Computed values

At the r2SCAN (CP2K, on a learned potential's structure) level, the interfacial Si diffusion step in Si(001)/SiO2 model B (route Si³⁺–Si³⁺–O, entry #3, r(Si–Si) = 2.26 Å, θ(Si–O–Si) = 128°) shows a formation energy referenced to the atom in crystalline Si of 4.40 eV and an activation barrier E_a for the diffusion jump of 1.89 eV.
According to PET-MAD (a learned potential), the Si diffusion jump via O-Ge-O, with Ge occupying the Si⁴⁺ site, in SiO2/Si(110) interface model B (around site 20, ∠Si-O-Si = 138° and 142°) has a formation energy referenced to the atom in crystalline Si of 3.84 eV and a final-state energy relative to the initial state of the hop of -1.03 eV.